Calculated properties

According to r2SCAN meta-GGA, Cd5OS4 (space group I-4m2) has an electronic permittivity by r2SCAN of 5.70.
In the lab, SrSeO4 (P21/c) shows a formation enthalpy of -1152.7 kJ/mol, or -1.9912 eV/atom (single crystal, 298.15 K, derived via ionic enthalpies, possible systematic error, solution calorimetry and solubility). According to r2SCAN meta-GGA, SrSeO4 (space group Pbcn) has a formation energy of -1.63 eV/atom.
At the r2SCAN meta-GGA level, the (102) facet of barium zinc sulfide Ba2ZnS3 (space group Pnma) shows a surface energy of 0.61 J/m2.
At the r2SCAN meta-GGA level, Y4PtAg3 (space group Im-3m) shows a magnetic moment of 0.00 μB/atom.
At the phonons alone in r²SCAN, at 300 K level, CsGa7 (space group R-3m) shows a mean free path of electrons at 300 K in r2SCAN, with any correction for spin-orbit coupling of 10.0 nm and a phonon-limited resistivity at 300 K in r2SCAN, with any correction for spin-orbit coupling of 100.45 μΩ cm.
According to HSE06+D3, KH2PO3S (space group Cm) has a formation energy of -1.63 eV/atom.
At the r2SCAN meta-GGA level, the (112) facet of Ca5Hg3 intermetallic (space group I4/mcm) shows a work function of 2.76 eV.
At the strained cells' levels (r²SCAN, without spin-orbit coupling) level, Cd2Zn2Te3Se (space group C2) shows a holes' deformation potential of 2.1 eV.